First-principles data

CuMg2InSe4 in I-42m, temperature: 600, bands: hse06, carriers: holes, doping: 19 / AMSET without the carriers' screening of phonons (r²SCAN's bands fitted to HSE06's, with spin-orbit coupling) / mobility of holes at 600 K by AMSET 8 cm²/(V s) / mobility of holes at 600 K by AMSET along the second-best axis 9 cm²/(V s) / share of polar phonons in the pure crystal's scattering of holes at 600 K 95 % / rate at which polar phonons scatter holes in the pure crystal at 600 K 156.7 per ps / mobility with 10¹⁹ holes per cm³ at 600 K by AMSET 7 cm²/(V s) / conductivity with 10¹⁹ holes per cm³ at 600 K by AMSET 11 S/cm
Ga₄GeSb₂Te in I-42m, temperature: 600, bands: hse06, carriers: holes, doping: 19 / AMSET without the carriers' screening of phonons (r²SCAN's bands fitted to HSE06's, with spin-orbit coupling) / mobility of holes at 600 K by AMSET 200 cm²/(V s) / mobility of holes at 600 K by AMSET along the second-best axis 197 cm²/(V s) / share of polar phonons in the pure crystal's scattering of holes at 600 K 80 % / rate at which polar phonons scatter holes in the pure crystal at 600 K 19.8 per ps / conductivity with 10¹⁹ holes per cm³ at 600 K by AMSET 217 S/cm / Seebeck coefficient with 10¹⁹ holes per cm³ at 600 K by AMSET 320 μV/K
RbGe in I4₁/acd / AMSET without the carriers' screening of phonons (r²SCAN's bands fitted to HSE06's, with spin-orbit coupling) / mobility of holes at 600 K by AMSET 2 cm²/(V s) / peak power factor with holes at 600 K by AMSET 0.9 μW/(cm K²) / Seebeck coefficient with 10¹⁹ holes per cm³ at 600 K by AMSET 373 μV/K / peak figure of merit with holes at 600 K for an assumed lattice 0.05 / mobility of holes at 600 K by AMSET along the second-best axis 2 cm²/(V s) / rate at which polar phonons scatter holes in the pure crystal at 600 K 441.9 per ps
Sn₃S₄ in C2/m / AMSET without the carriers' screening of phonons (r²SCAN's bands fitted to HSE06's, with spin-orbit coupling) / mobility of holes at 600 K by AMSET 25 cm²/(V s) / peak power factor with holes at 600 K by AMSET 7.7 μW/(cm K²) / Seebeck coefficient with 10¹⁹ holes per cm³ at 600 K by AMSET 311 μV/K / peak figure of merit with holes at 600 K for an assumed lattice 0.29 / mobility of holes at 600 K by AMSET along the second-best axis 16 cm²/(V s) / rate at which polar phonons scatter holes in the pure crystal at 600 K 139.8 per ps
CuAlSeS in I2₁2₁2₁ / AMSET without the carriers' screening of phonons (r²SCAN's bands fitted to HSE06's, with spin-orbit coupling) / mobility of holes at 600 K by AMSET 10 cm²/(V s) / peak power factor with holes at 600 K by AMSET 18.1 μW/(cm K²) / Seebeck coefficient with 10¹⁹ holes per cm³ at 600 K by AMSET 499 μV/K / peak figure of merit with holes at 600 K for an assumed lattice 0.62 / mobility of holes at 600 K by AMSET along the second-best axis 10 cm²/(V s) / rate at which polar phonons scatter holes in the pure crystal at 600 K 126.0 per ps
Na2GeSe3 in P21/c / AMSET without the carriers' screening of phonons (r²SCAN's bands fitted to HSE06's, with spin-orbit coupling) / mobility of holes at 600 K by AMSET 3 cm²/(V s) / peak power factor with holes at 600 K by AMSET 1.2 μW/(cm K²) / Seebeck coefficient with 10¹⁹ holes per cm³ at 600 K by AMSET 360 μV/K / peak figure of merit with holes at 600 K for an assumed lattice 0.07 / mobility of holes at 600 K by AMSET along the second-best axis 2 cm²/(V s) / rate at which polar phonons scatter holes in the pure crystal at 600 K 519.3 per ps
Cd₂Zn₂TeSe₃ in C2 / AMSET without the carriers' screening of phonons (r²SCAN's bands fitted to HSE06's, with spin-orbit coupling) / mobility of holes at 600 K by AMSET 17 cm²/(V s) / peak power factor with holes at 600 K by AMSET 9.8 μW/(cm K²) / Seebeck coefficient with 10¹⁹ holes per cm³ at 600 K by AMSET 391 μV/K / peak figure of merit with holes at 600 K for an assumed lattice 0.43 / mobility of holes at 600 K by AMSET along the second-best axis 16 cm²/(V s) / rate at which polar phonons scatter holes in the pure crystal at 600 K 143.6 per ps
Mg2ZnS3 in Cmc21, temperature: 600, bands: hse06, carriers: holes, doping: 19 / AMSET without the carriers' screening of phonons (r²SCAN's bands fitted to HSE06's, with spin-orbit coupling) / mobility of holes at 600 K by AMSET 3 cm²/(V s) / mobility of holes at 600 K by AMSET along the second-best axis 3 cm²/(V s) / share of polar phonons in the pure crystal's scattering of holes at 600 K 90 % / rate at which polar phonons scatter holes in the pure crystal at 600 K 281.7 per ps / mobility with 10¹⁹ holes per cm³ at 600 K by AMSET 3 cm²/(V s) / conductivity with 10¹⁹ holes per cm³ at 600 K by AMSET 4 S/cm
MgZn₃Se₄ in I-42m / AMSET without the carriers' screening of phonons (r²SCAN's bands fitted to HSE06's, with spin-orbit coupling) / mobility of holes at 600 K by AMSET 12 cm²/(V s) / peak power factor with holes at 600 K by AMSET 9.9 μW/(cm K²) / Seebeck coefficient with 10¹⁹ holes per cm³ at 600 K by AMSET 420 μV/K / peak figure of merit with holes at 600 K for an assumed lattice 0.41 / mobility of holes at 600 K by AMSET along the second-best axis 12 cm²/(V s) / rate at which polar phonons scatter holes in the pure crystal at 600 K 164.4 per ps
ZnInAsS in R3m, temperature: 600, bands: hse06, carriers: holes, doping: 19 / AMSET without the carriers' screening of phonons (r²SCAN's bands fitted to HSE06's, without spin-orbit coupling) / mobility of holes at 600 K by AMSET 31 cm²/(V s) / mobility of holes at 600 K by AMSET along the second-best axis 45 cm²/(V s) / share of polar phonons in the pure crystal's scattering of holes at 600 K 90 % / rate at which polar phonons scatter holes in the pure crystal at 600 K 109.2 per ps / mobility with 10¹⁹ holes per cm³ at 600 K by AMSET 25 cm²/(V s) / conductivity with 10¹⁹ holes per cm³ at 600 K by AMSET 41 S/cm
Sr₄BiAsO in I4mm / AMSET without the carriers' screening of phonons (r²SCAN's bands fitted to HSE06's, with spin-orbit coupling) / mobility of holes at 600 K by AMSET 18 cm²/(V s) / peak power factor with holes at 600 K by AMSET 4.0 μW/(cm K²) / Seebeck coefficient with 10¹⁹ holes per cm³ at 600 K by AMSET 312 μV/K / peak figure of merit with holes at 600 K for an assumed lattice 0.21 / mobility of holes at 600 K by AMSET along the second-best axis 26 cm²/(V s) / rate at which polar phonons scatter holes in the pure crystal at 600 K 238.5 per ps
NaSbI₄ in P2/c, temperature: 600, bands: hse06, carriers: holes, doping: 19 / AMSET without the carriers' screening of phonons (r²SCAN's bands fitted to HSE06's, with spin-orbit coupling) / mobility of holes at 600 K by AMSET 1 cm²/(V s) / mobility of holes at 600 K by AMSET along the second-best axis 1 cm²/(V s) / share of polar phonons in the pure crystal's scattering of holes at 600 K 94 % / rate at which polar phonons scatter holes in the pure crystal at 600 K 740.2 per ps / mobility with 10¹⁹ holes per cm³ at 600 K by AMSET 1 cm²/(V s) / conductivity with 10¹⁹ holes per cm³ at 600 K by AMSET 2 S/cm